scandium(III) sulfide, fluorine-for-sulfur substitution (3-fold site) in a sheet, substituted fraction x = 1/21
functional: DFT (r2SCAN)
remark: doubtful
work function: 4.82 eV

Eu₂RuH₆ (Fm3̄m), (110) facet, t_film = 5.2 Å
functional: EV93
work function: 2.15 eV

BaAu₂GaAl (I4̄m2), (100) facet, t_film = 4.5 Å
functional: r2SCAN+D3(BJ)-ATM+SOC
work function: 3.41 eV

SrLaTeSe (R3m), (112̄0) facet, t_film = 4.4 Å
functional: hybrid DFT (HSE06)
work function: 2.35 eV

Nb₂V₂C₃ (C2/m), (110) facet, t_film = 8.7 Å
functional: DFT (r2SCAN)
work function: 3.14 eV

Y₅RuCu₄, (110)-oriented slab, thickness ~7 Å, Ag replacing the outermost Cu atoms
functional: DFT (r2SCAN)
work function: 3.59 eV

Sc₃ZnN (R3̄c), (101̄0) facet, t_film = 7.1 Å
functional: optB88-vdW
work function: 2.36 eV

Nb₂Mo (I4/mmm), (100) facet, t_film = 8.0 Å
functional: hybrid DFT (HSE06)
work function: 3.62 eV

NdIrSi₃ (I4mm), (100) facet, t_film = 4.2 Å
functional: PBEsol+SOC
work function: 4.31 eV

Ti₄WCo₃ (P4/mmm), (110) facet, t_film = 4.3 Å
functional: BEEF-vdW
work function: 4.15 eV

Ni3Sb (Pm-3m), (111) surface, 8.5 Å film
functional: TM
work function: 4.62 eV

Ti4GaSn (P-6m2), (11-20) surface, 9.2 Å film
functional: DFT (PBEsol)
work function: 4.42 eV

gallium, (010)-oriented slab, thickness: approx. 12 Å
functional: PBEsol+D4
work function: 4.42 eV

YCoSi (P4/nmm), (100) facet, t_film = 9.8 Å
functional: BEEF-vdW
work function: 3.57 eV

Hf6In2N (P-3m1), (0001) surface, 10.2 Å film
functional: HISS
work function: 4.36 eV

TaFePt₂ (I4/mmm), (100) facet, t_film = 5.7 Å
functional: HISS
remark: doubtful
work function: 5.03 eV

TaCu₂Al (P4/mmm), (110) facet, t_film = 10.1 Å
functional: r2SCAN+SOC
work function: 4.43 eV

WPd₁₂ (Im3̄), (001) facet, t_film = 11.0 Å
functional: rev-vdW-DF2
work function: 5.23 eV

SrPt₄Ga₂ (P4₂/mnm), (001) facet, t_film = 6.0 Å
functional: DFT (PBEsol)
work function: 4.26 eV

ZrCoPt₂, (100)-oriented slab, t_film ≈ 8 Å, surface ∥ parent {110}_tet, Ni replacing the outermost Co
functional: DFT (r2SCAN)
remark: doubtful
work function: 4.38 eV

ScSbSe (P4/nmm), (110) facet, t_film = 13.4 Å
functional: DFT (PBEsol)
work function: 3.91 eV

Y2RuCo (Fm-3m), (110) surface, 9.4 Å film
functional: DFT (r2SCAN)
remark: doubtful
work function: 3.37 eV

PtAuAg₂ (P6̄m2), (112̄0) facet, t_film = 4.2 Å
functional: DFT (LDA)
work function: 4.94 eV

Pd₂AgCu₃, (101)-oriented slab, ≈8-Å-thick layer, film plane {310} in the underlying cubic frame
functional: DFT (LDA)
work function: 4.78 eV

CoCuAl3 (R3m), (11-20) surface, 4.1 Å film
functional: DFT (PBEsol)
work function: 4.31 eV

ScZn₂Ga₂ (I4/mmm), (100) facet, t_film = 5.9 Å
functional: r2SCAN+rVV10
work function: 4.50 eV

Au₄Ag₅ (I4/mmm), (110) facet, t_film = 18.3 Å
functional: DFT (PBEsol)
work function: 4.84 eV

VIr₂Zn (P4/mmm), (110) facet, t_film = 9.9 Å
functional: hybrid DFT (HSE06)
work function: 5.02 eV

AgSn₅ (Cmmm), (100) facet, t_film = 10.0 Å
functional: DFT (r2SCAN)
remark: doubtful
work function: 4.22 eV

Ti4TaRu5 (P4/mmm), (110) surface, 8.7 Å film
functional: vdW-DF-cx
work function: 4.68 eV

Hf2ZrTiN2 (Amm2), (010) surface, 7.5 Å film
functional: DFT (PBEsol)
work function: 3.60 eV

TiAgIn (C2/m), (001) surface, 9.6 Å film
functional: BEEF-vdW
remark: doubtful: a label or description may not fit the structure that was computed
work function: 4.47 eV